Simulation summary

An N atom (in C6H18AlN3; bonded to 2 C and Al, and to Si of the surface) of reacted Al(NMe2)3 (turned into C6H18AlClN3 (with Cl from the slab, on Si)) on Cl-terminated Si(100)-(2×1) (one Cl per dimer atom) (coverage 0.85 × 10¹⁴ cm⁻²) was studied in r²SCAN on r²SCAN+rVV10 geometries (remark: other products may be lower), where its initial-state Bader charge of N (no core hole) equals -1.57 e, its Bader charge on N in the core-hole state, including the charge of the hole equals -1.36 e and its core-hole-induced increase in the adsorbate's Bader electron count (overestimates CT) equals 0.22.
A surface Zn atom (bonded to 4 O; 1.3 Å below the adsorbate-free surface's top heavy atom; one of 2 alike) beside the adsorbed product of the step O-SnMe3* + H2O → O-SnMe2(OH)* + CH4 (earlier: SnMe4 binds at O-H and loses Me as CH4) on hydroxyl-terminated wurtzite ZnO(0001) with bridging OH at a surface density of 5.6 nm⁻² (coverage 0.92 × 10¹⁴ cm⁻²) was studied in r²SCAN ΔSCF on r²SCAN+rVV10 geometries (remark: its lab check passed, but had no case like this; the slab has an unscreened polarization field; the product may have lower forms), where its Zn 2p3/2 final-state shift vs. the substrate line equals 0.10 eV.
Within rev-vdW-DF2, the band of the C-H stretch of CH3 bonded to C (one mode per cell) at the reacting site after the step Pt(MeCp)Me3 → Pt(MeCp)Me2* + Me* on bare (110)-oriented Mo (in-plane cell area of 1.1 nm²) (remark: such values missed their lab check in r2SCAN+rVV10; other bonds also changed, which the equation doesn't show; the product may have lower forms) is found to have a harmonic frequency of 2958 cm^-1.
WF₆* dissociation to WF₅* + F* on the (112) face of Si-terminated tetragonal WSi₂ carrying 4.8 CH₃ per nm² (in-plane cell area 1.24 nm²) was studied in optB88-vdW//rev-vdW-DF2 (remark: the same calculation in rev-vdW-DF2 missed its lab check on clean surfaces' barriers; the layer rearranges into a higher form than its reference, and a lower one may exist; DFT didn't follow the whole path; it binds differently on the clean surface; the clean surface's value is doubtful), where its transition-state destabilisation relative to the clean surface, both energies referenced to the gas (positive = less stable) equals 1.96 eV.
Hf on Al's site next to Mg on Al's site in theta-Al2O3 (C2/m) (charge -1, spin 1/2, on the Al site with 6 O at a mean 1.93 Å and the Al site with 6 O at a mean 1.93 Å, about C1 symmetry, nucleus: Hf with 6 O at 2.05 to 2.26 Å, part of the defect and with the most spin) was studied in r²SCAN on HSE06 geometries (remark: hardly checked against measurements for such a metal; the orbital term is left out, and may be large; the isotropic part lacks core polarization), where its ¹⁷⁷Hf Fermi contact hyperfine interaction equals 209 MHz and its axial part (A∥ − A_iso)/2 of the ¹⁷⁷Hf hyperfine tensor equals -8.84 MHz.
the reaction CH3C(CH3)NH* → CH3C(CH3)N* + H* on Al-terminated Ni2Al3(10-11) was studied in harmonic transition-state theory on optB88-vdW//rev-vdW-DF2 (remark: the same calculation in rev-vdW-DF2 missed its lab check on barriers; the surface itself rearranges), where its log₁₀ of the forward rate constant k_f (s⁻¹) at 200 °C equals -1.2, its log₁₀ of the forward rate constant k_f (s⁻¹) at 300 °C equals 1.4, its log₁₀ of the forward rate constant k_f (s⁻¹) at 400 °C equals 3.2, its log10(k_rev/s⁻¹) at 300 °C, per site at unit coverages equals -1.7 and its reactive sticking coefficient at 300 °C (log10) equals 0.0.
The reaction Si-F + H2S → Si-SH + HF of one molecule with one Si-F bond in amorphous Si₃₆F₈O₆₈ representing fluorosilicate glass (SiOF) with 7 at.% F (single representative bond, r = 1.58 Å, attacked Si: r(Si-F) = 1.58 Å, r(Si-O) = 1.61/1.61/1.61 Å, leaving F: bound to 1 Si) was studied in PBE0-D3(BJ) on r²SCAN+rVV10 geometries (remark: the same calculation in r2SCAN+rVV10 missed its lab check on reaction energies; the glass is a bond-switching model), where its final-state energy relative to the free reactant molecule and pristine glass (by-product in the gas phase, negative if exoergic) equals 0.80 eV.
Vacancy-mediated indium diffusion in hexagonal Pd₂Si (palladium silicide) (P6̄2m) (substituting for Pd, as a complex with a vacant Pd site) was studied in r2SCAN (remark: not checked against measurements; activation energies built on it missed their lab check), where its migration barrier within the (001) plane equals 1.37 eV, its upper bound on the 3D migration barrier equals 1.81 eV and its E_saddle,max (solute hops) − E_min (solute–vacancy pair) equals 1.37 eV.
cyclo[CH(SiH₃)CHCHCHCH] species on Si-terminated ZrSi₂(021) (indexed in the c < a < b cell) was studied in rev-vdW-DF2 (remark: this method missed its lab check on binding energies), where its harmonic Gibbs free energy of adsorption at 10 Pa and 200 °C equals 0.02 eV, its harmonic Gibbs free energy of adsorption at 10 Pa and 300 °C equals 0.30 eV and its harmonic Gibbs free energy of adsorption at 10 Pa and 400 °C equals 0.58 eV.
Within ωB97X-D3(BJ), the protonolysis reaction TaBr₃Cl₂(g) + HCl(g) → TaBr₂Cl₃(g) + HBr(g) is found to have a bond length r(Ta–Br) (reactant 1, reacting bond) of 2.41 Å, a first-reactant Mayer bond order for the Ta–Br bond that undergoes reaction of 1.22, a first reactant's Hirshfeld charge on tantalum of 0.52 e, a length of the reacting H–Cl bond in the second reactant of 1.28 Å and a Mayer bond order of the second reactant's reacting hydrogen–chlorine bond of 0.99.
Within PBEsol ΔSCF on r²SCAN+rVV10 geometries, a C atom (in C10H25HfN2O; bonded to 3 H and N; C-N 1.45 Å) of the adsorbed product of the step O-Hf(NEtMe)3* + tBuOH → O-Hf(NEtMe)2(OtBu)* + HNEtMe (earlier: Hf(NEtMe)4 binds at O-H and loses NEtMe as HNEtMe) on α-cristobalite SiO2(101) with 4.9 single silanols per nm² (coverage 0.61 per nm²) (remark: not checked against measurements; the product may have lower forms) is found to have a carbon 1s core-electron binding-energy shift relative to C bonded to 3 H and N in gaseous Hf(NEtMe)4, averaged over 4 such atoms of 0.13 eV.
Within HSE06 ΔSCF, a Si atom (bonded to 1 H at 1.69 Å and 4 Si at 2.34 to 2.54 Å; bonded to the added H; 8.0 Å into the Si from the other interface) at interstitial H (charge -1; 8.9 Å into the Si from the interface) in a stack of SiO₂/Si(001) (remark: atoms' shifts narrowly missed their lab check; one small model of the interface; the frozen core made Si's shifts 12% too large in test molecules) is found to have a defect-induced shift in the Si 2p binding energy of the same atom of -0.49 eV.
Within ωB97M-V/SMD//B3LYP-D4, HF-induced splitting of Si(OH)₃-OSi(OH)₃ (SiO₂ model cluster) at its Si–O bond under aqueous conditions (6 additional explicit water molecules, 1 M etchant, associative mechanism) (remark: this method missed its lab check; the change with temperature is unreliable) is found to have a ΔG‡(80 °C, largest rise from reactants or any earlier minimum) of 58.4 kJ mol⁻¹ and a per-bond log10 TST rate (rate in s⁻¹) for 1 M etchant at T = 80 °C of 4.2.
Within r²SCAN+rVV10 on rescaled rev-vdW-DF2 geometries, Nb substituted for one N atom 4.3 Å below the TiN(100) surface (structural relaxation displaces niobium from the site) (remark: the same calculation in rev-vdW-DF2 missed its lab check on pure metals) is found to have a substitutional energy of Nb in place of N (Nb from bulk Nb, N to NH₃ gas − 3/2 H₂) of 11.30 eV.
Within PBEsol on HSE06 geometries, a cobalt-on-aluminum substitution in AlN (aluminum nitride) (charge -2, spin 1, about C1 symmetry, nucleus: Al with 4 N at 1.81 to 1.92 Å, 3.15 Å from the atom with the most spin) is found to have an aluminum-27 nuclear quadrupole coupling eQV_zz/h of -6.81 MHz and a spin-up minus spin-down electron count in the atom's Voronoi cell of -0.004 electrons.
Within ωB97X-D3(BJ), gaseous Mo(CO)4(py)⁻ (doublet, anion of: tetracarbonyl(pyridine)molybdenum) is found to have a length of the shortest bond between central Mo and ligand C of 1.920 Å, a longest Mo–C distance from the central atom to a ligand of 2.022 Å, a Mo–N interatomic distance of 2.272 Å, a smallest angle between two Mo–C bonds at the same Mo atom of 89 degrees, a maximum C-Mo-C angle of 170 degrees and a smallest angle between Mo–C and Mo–N bonds at the same Mo atom of 90 degrees.
Within LAK on r²SCAN geometries, an O atom (bonded to 1 Ga and 2 Zn; 3.73 Å from the defect) at an O vacancy (charge +2; the missing O was bonded to 1 Ga and 2 Zn; nearest metals Zn at 2.0 Å, Ga at 2.0 Å, Zn at 2.2 Å, Ga at 3.2 Å and Zn at 3.2 Å) in amorphous Ga-Zn oxide (Ga:Zn = 1:2) (remark: such values missed their lab check; a learned potential made the glass; includes a lasting rearrangement of the glass) is found to have a ¹⁷O quadrupole coupling constant (C_Q) of 4.98 MHz.
An arsenic-on-zinc substitution in rhombohedral ZnInGaO₄ (indium gallium zinc oxide) (R3m) (modeled as ordered, q = +1 defects at 1E20/cm³, no phonon scattering by electrons or holes) was studied in HSE06 (partly with r²SCAN force constants) + T-matrix and Boltzmann transport (remark: the same calculation in r2SCAN missed its lab check on dopants that give free carriers; the defect's scattering is probably a little low; the real, disordered material conducts heat much less well), where its average inverse relaxation time for phonon-defect scattering at 0.5 THz equals 0.094 ns⁻¹ and its average inverse relaxation time for phonon-defect scattering at 1 THz equals 2.4 ns⁻¹.
Within r²SCAN+rVV10, a shorted parallel-plate capacitor made of (0001)-oriented WZ Al₀.₆₇Sc₀.₃₃N and (111)-oriented, titanium-terminated TiN electrodes (8 cation layers, zigzag-chain ordered alloy, rock-salt TiN lattice-matched to the film, abrupt monodomain, interfacial electrode metal plane at the top interface substituted by Ta, polarization directed away from the top interface) (remark: the same calculation in HSE06 missed its lab check; the electrode is strained by up to 5.6%; an electrode reconstructed) is found to have an n-type Schottky barrier with polarisation pointing away from the interface of 0.72 eV, an E_C − E_F at the interface that the polarisation points towards of 1.73 eV, a depth of the valence-band maximum below the electrode Fermi level (P away from the interface) of 2.67 eV and a hole Schottky barrier height with polarization pointing toward the interface of 1.66 eV.
P on Si's site next to a vacancy of C in 4H-SiC (P63mc) (on the hexagonal site of Si and the quasi-cubic site of C, net spin 1 μB at charge 0 and 0 μB at charge -1) was studied in HISS (remark: such values missed their lab check), where its vertical luminescence energy for conduction-band electron capture, initial defect charge 0 equals 0.24 eV, its vertical defect-to-conduction-band transition energy, initial charge -1 equals 1.50 eV, its E_em^vert (h⁺ capture, initial q = -1) equals 2.18 eV and its vertical absorption energy for exciting a valence band electron to the defect at charge 0 equals 3.44 eV.
The Ru-C pair (Ru on Cu's site and interstitial C) in CuAl2 (I4/mcm) (θ phase structure, 96-site supercell) was studied in RPBE on rescaled r²SCAN geometries (remark: not checked against measurements), where its maximum binding energy among the configurations examined (attraction positive) equals 0.127 eV.
In on Hf's site next to Ti on Hf's site in monoclinic HfO2 (P21/c) (charge 0, spin 1/2, about C1 symmetry, nucleus: Ti with 7 O at 1.89 to 2.27 Å, part of the defect, 2.05 Å from the atom with the most spin) was studied in PBEsol on HSE06 geometries (remark: a lower, rearranged state exists), where its spin-up minus spin-down electron count in the atom's Voronoi cell equals -0.029 electrons.
Within r2SCAN, a Zn atom (bonded to 4 O; 2.04 Å from the defect) at an O vacancy (charge 0; the missing O was bonded to 4 Zn; nearest metals Zn at 1.6 Å, Zn at 1.7 Å, Zn at 1.8 Å, Zn at 2.0 Å and Zn at 3.4 Å) in amorphous indium-zinc oxide (1:5 In:Zn) (remark: not checked against measurements; a learned potential made the glass; with the core hole its sign may differ) is found to have an initial-state Zn 1s core-level binding energy shift relative to the Zn average in the defect-free film of 0.48 eV and a change in the atom's initial-state Zn 1s binding energy on introducing the defect of 0.14 eV.
the gas-phase oxidative addition CuCp + CH3CH2I → Cu(C2H5)CpI was studied in ωB97X-D3(BJ) (remark: a species has a lower, rearranged form), where its change in entropy from reactants to products at 298 K and 1 bar equals -151.6 J/(mol K) and its reaction zero-point energy change ΔE_ZPE equals 4.0 kJ mol⁻¹.